First-principles data

formula, system, functional, Hg–N(ring) WBI, Hg–hydroxido Wiberg BO
aqueous [Hg(C6H5N3)(OH)(H2O)2]⁺, "distorted seesaw, singlet, ligand bound by 1 ring N, protonated at ring N; ligand, in any protonation state: benzotriazole", ωB97M-V/SMD//B3LYP-D4 with no outer waters, 0.34, 0.48